{"formula": "the aqueous half-reaction [As(C2O4)(OH)4]⁻ + 2 H⁺ + 2 e⁻ ⇌ [As(C2O4)(OH)2]⁻ + 2 H2O", "case": "ligand, in any protonation state: oxalate", "xc": "ωB97M-V/SMD//B3LYP-D4 with 12 explicit outer waters plus a DLPNO-CCSD(T) correction found without them", "remark": "the method's mean absolute error on like measurements is 0.08 V", "standard redox potential (vs. SHE) [V]": 0.66}